Calculated properties

| formula | symmetry | system | theory | remark | net spin on the atom (in its Voronoi cell) [electrons] |
|---|---|---|---|---|---|
| monoclinic hafnium dioxide | P21/c | H_i-In_Hf associate, charge -1, spin 1/2, about C1 symmetry, nucleus: Hf with 7 O at 2.07 to 2.25 Å, 3.2 Å from the atom with the most spin | PBEsol on HSE06 geometries | this charge is never the stable one | 0.139 |
| indium(III) phosphide | - | Ge_P, charge 0, spin 1/2, about C1 symmetry, nucleus: P with 4 In at 2.56 to 2.58 Å, 4.19 Å from the atom with the most spin | DD-PBE0 on HSE06 geometries | sensitive to the k-mesh | 0.068 |
| 4H-carborundum | - | Pt_Si, 4H polytype, charge 0, spin 1, on the hexagonal site of Si, about Cs symmetry, nucleus: Si with 4 C at 1.85 to 1.89 Å, 3.13 Å from the atom with the most spin, mean of 2 alike | r2SCAN on HSE06 geometries | the ground state is unsure | 0.025 |
| rutile stannic oxide | P42/mnm | Sc_Sn, charge 0, spin 1/2, about Cs symmetry, nucleus: Sn with 6 O at 2.04 to 2.07 Å, 4.71 Å from the atom with the most spin | PBEsol on HSE06 geometries | - | -0.001 |
| cubic diamond (carbon) | - | Be_C-As_C associate, charge 0, spin 1/2, about C3v symmetry, nucleus: C with 4 C at 1.52 to 1.55 Å, 2.71 Å from the atom with the most spin, mean of 3 alike | r2SCAN on HSE06 geometries | - | 0.015 |
| monoclinic ZrO2 | P21/c | Ir on Zr's site, charge -2, spin 1/2, about C1 symmetry, nucleus: Zr with 7 O at 2.06 to 2.29 Å and 1 Ir at 2.83 Å, 2.83 Å from the atom with the most spin | DD-PBE0 on HSE06 geometries | this charge is never the stable one | -0.007 |
| elemental silicon | - | Se_Si-Bi_Si associate, charge 0, spin 1/2, about C3v symmetry, nucleus: Bi with 3 Si at 2.62 to 2.63 Å and 1 Se at 3.16 Å, part of the defect, 3.86 Å from the atom with the most spin | r2SCAN on HSE06 geometries | probably depends on the cell's size | 0.006 |
| germanium | - | H_i-C_Ge associate, at the measured lattice, charge 0, spin 1/2, about C3v symmetry, nucleus: Ge with 4 Ge at 2.44 to 2.45 Å, 7.74 Å from the atom with the most spin, mean of 3 alike | PBEsol on HSE06 geometries | - | 0.011 |
| cubic yttrium(III) oxide | Ia-3 | Cu_Y, charge +1, spin 1/2, on the Y site with 6 O at a mean 2.28 Å, about C1 symmetry, nucleus: Y with 6 O at 2.21 to 2.44 Å, 2.33 Å from the atom with the most spin | DD-PBE0 on HSE06 geometries | - | -0.006 |
| ordered Hf0.5Zr0.5O2 | Pc | Ta_Hf-La_Zr associate, polar orthorhombic phase, Hf and Zr in alternate (001) planes, charge -1, spin 1/2, about C1 symmetry, nucleus: La with 8 O at 2.25 to 2.93 Å, part of the defect, 3.74 Å from the atom with the most spin | r2SCAN on HSE06 geometries | - | 0.001 |
| A-type lanthanum(III) oxide | - | N_O-N_O associate, charge +3, spin 1/2, on the O site with 4 La at a mean 2.39 Å and the O site with 4 La at a mean 2.39 Å, about Ci symmetry, nucleus: La with 6 O at 2.34 to 2.64 Å and 1 N at 2.99 Å, 2.99 Å from the atom with the most spin, mean of 2 alike | HSE06 | - | 0.000 |
| β-trisilicon tetranitride | - | P_Si-Mg_Si associate, charge 0, spin 1/2, about C1 symmetry, nucleus: Mg with 4 N at 1.92 to 2.00 Å, part of the defect, 2.0 Å from the atom with the most spin | PBEsol on HSE06 geometries | - | 0.000 |